First-principles data

NpAgCsBr5 (C2/c, monoclinic) by r2SCAN+U => formation energy from the elements -1.60 eV/atom
AgPtBa4 (P4/mmm, tetragonal) by r2SCAN meta-GGA => formation energy from the elements -0.40 eV/atom